First-principles data

Within DFT-r2SCAN, Ba2Cu2Ga (P-3m1) is found to have a net spin moment of 0.00 μB per atom.
CsGaO2 (Cmmm) was studied in DFT-r2SCAN, where its net spin moment equals 0.00 μB per atom.
Tl2ZnF4 (I4/mmm) was studied in DFT-HSE06, where its net spin moment equals 0.00 μB per atom.
Within r2SCAN+rVV10, AuCl (I41/amd) is found to have a net spin moment of 0.00 μB per atom.
TlCa2AsTe4 (Cmmm) was studied in r2SCAN+rVV10, where its net spin moment equals 0.00 μB per atom.
AgHgSI (Pmma) was studied in r2SCAN+D4, where its net spin moment equals 0.00 μB per atom.
Within r2SCAN+U, alpha-Sr2VO4 is found to have a net spin moment of 0.00 μB per atom.
alpha-GeS was studied in DFT-HSE06, where its net spin moment equals 0.00 μB per atom.